| crystal | space group | case | theory | remark | result | experimental value |
|---|---|---|---|---|---|---|
| S3Se5TiW3 | P3m1, No. 156 | - | GFN1-xTB (tight binding) | - | density of states within about 0.4 eV of the Fermi level 0.310 states/eV per atom; shear modulus (Hill average) 25.89 GPa; Young's modulus (Hill average) 67.26 GPa; elastic constant C11 167.2 GPa; elastic constant C12 31.16 GPa; elastic constant C13 14.77 GPa | - |
| C2InLu6Zn | P4/mmm, No. 123 | - | MACE-MPA-0 (machine-learned potential) | - | volume 21.6 Å³/atom | - |
| CrLiNaO4 | Cmcm, No. 63 | [001]–[100] shear strain: +2.25% | PBEsol | - | mean distance to the nearest neighbour 1.791 Å; shortest distance from Li to its first shell of neighbours 1.973 Å; longest distance from Li to its first shell of neighbours 2.057 Å | - |
| A-type La2O3 | - | - | PBEsol | - | formation energy -3.48 eV/atom | formation enthalpy -428.6 kcal/mol (hexagonal, 298 K) |
| Sn3GeSi2N8 | Pm | at 4 GPa | LDA | - | calculated band gap 1.33 eV | - |
| hcp Au | - | biaxially strained by -0.5% in the (11-20) plane | PBE | - | lowest optical phonon at the zone centre (negative if imaginary) 37.28 cm⁻¹ | - |
| CrRuCN | R3m | on the lattice of CrMoCN | PBE | - | net magnetic moment 0.35 μB/atom | - |
| HgP6Sn3Zn2 | P-4m2, No. 115 | biaxially strained by -3% in the (001) plane | PBE | - | energy relative to the unstrained cell 13.59 meV/atom; mean in-plane stress, positive in tension -3.093 GPa | - |
| MnSTe | P-6m2, No. 187 | same cell size and shape as ReSTe | r2SCAN | - | net magnetic moment 0.97 μB/atom | - |
| BaI2Li4Se2 | P4/mmm, No. 123 | - | MACE-MPA-0 (machine-learned potential) | - | formation energy -1.37 eV/atom | - |
| Sn2HfSiO8 | P2 | - | r2SCAN+rVV10 | - | mean electron effective mass 0.34 m_e | - |
| Ag2O6SbTa | R-3, No. 148 | [1-100]–[0001] shear strain: +1.8% | PBE | doubtful | hole mass (harmonic mean over directions) 1.999 m_e | - |